Simulation summary

Crystal  System  Method  Remark  Result
non-crystalline In-Zn oxide of metal composition In:Zn = 2:1  In atom (neighbours O at 2.15, 2.19, 2.20 and 2.20 Å; H at 1.74 Å; nearest metal Zn at 3.08 Å; 1.74 Å from the defect) at an O vacancy with one H 3.7 Å away (charge -1; as H on metal; the missing O was bonded to 1 In and 2 Zn; the metals nearest to the vacant site are Zn at 1.7 Å, In at 1.8 Å, Zn at 1.8 Å, Zn at 3.0 Å and In at 3.4 Å)  DFT (r2SCAN)  such values missed their lab check, which had only other elements; a learned potential made the glass; it may ionize in a larger cell; metals trap two of the electrons, and in HSE06 such forms are almost never as stable as charge +1  indium-115 quadrupolar coupling C_Q -299 MHz; EFG tensor asymmetry 0.37
non-crystalline In-Zn oxide of metal composition In:Zn = 5:1  In atom (bonded to 6 O at 2.06 to 2.33 Å), defect-free, melt-quenched sample 6  LAK on r2SCAN geometries  such values missed their lab check, which had only other elements; a learned potential made the glass  indium-115 quadrupolar coupling C_Q 276 MHz
non-crystalline In-Ga oxide of metal composition In:Ga = 2:1  In atom (with a share of the trapped electrons; neighbours O at 2.18, 2.24 and 2.31 Å; nearest metal Ga at 3.09 Å; 2.82 Å from the defect) at interstitial H (charge -1; as a hydroxyl; nearest metals Ga at 2.3 Å, In at 2.4 Å, In at 2.5 Å, In at 2.7 Å and In at 2.8 Å)  HSE06 on r2SCAN geometries  such values missed their lab check, which had only other elements; a learned potential made the glass; it may ionize in a larger cell; metals trap two of the electrons, and in HSE06 such forms are almost never as stable as charge +1  indium-115 quadrupolar coupling C_Q -334 MHz; EFG tensor asymmetry 0.35
amorphous In2O3  In atom (bonded to 5 O; 2.89 Å from the defect) at interstitial H (charge +1; as a hydroxyl; nearest metals In at 2.6 Å, In at 2.7 Å, In at 2.7 Å, In at 2.9 Å and In at 2.9 Å)  DFT (r2SCAN)  such values missed their lab check, which had only other elements; a learned potential made the glass  indium-115 quadrupolar coupling C_Q 105 MHz; EFG tensor asymmetry 0.71
amorphous In-Ga-Zn oxide (In:Ga:Zn = 3:1:1)  In atom (bonded to 5 O; 2.95 Å from the defect) at interstitial H (charge -1; as a hydroxyl; nearest metals Zn at 2.5 Å, In at 2.6 Å, In at 2.6 Å, Ga at 2.6 Å and In at 2.9 Å)  DFT (r2SCAN)  such values missed their lab check, which had only other elements; a learned potential made the glass; metals trap two of the electrons, and in HSE06 such forms are almost never as stable as charge +1; includes a lasting rearrangement of the glass  indium-115 quadrupolar coupling C_Q 151 MHz; EFG tensor asymmetry 0.65
amorphous multicomponent oxide with In, Ga and Zn cations in a mole ratio of 3:2:1  In atom (bonded to 6 O at 2.11 to 2.39 Å), defect-free, melt-quenched sample 8  LAK on r2SCAN geometries  such values missed their lab check, which had only other elements; a learned potential made the glass  indium-115 quadrupolar coupling C_Q 242 MHz
non-crystalline In-Ga oxide of metal composition In:Ga = 3:1  In atom (bonded to 6 O; 3.94 Å from the defect) at two interstitial H from a split H2 (charge 0; as one H on metal and a hydroxyl; the metals nearest to either H are In at 1.9 Å, In at 2.4 Å, Ga at 2.4 Å, In at 2.5 Å and In at 2.9 Å)  DFT (r2SCAN)  such values missed their lab check, which had only other elements; a learned potential made the glass  indium-115 quadrupolar coupling C_Q 205 MHz; EFG tensor asymmetry 0.39
non-crystalline In-Ga oxide of metal composition In:Ga = 1:2  In atom (bonded to 6 O at 2.06 to 2.36 Å), defect-free, melt-quenched sample 3  r2SCAN with semicore states  such values missed their lab check, which had only other elements; a learned potential made the glass  indium-115 quadrupolar coupling C_Q -299 MHz
amorphous In-Ga-Zn oxide (In:Ga:Zn = 10:1:1)  In atom (bonded to 6 O; 3.97 Å from the defect) at interstitial H (charge -1; as a hydroxyl; nearest metals In at 2.5 Å, In at 2.7 Å, In at 2.8 Å, Ga at 2.8 Å and Ga at 2.9 Å)  HSE06 on r2SCAN geometries  such values missed their lab check, which had only other elements; a learned potential made the glass; it may ionize in a larger cell; metals trap two of the electrons, and in HSE06 such forms are almost never as stable as charge +1  indium-115 quadrupolar coupling C_Q -207 MHz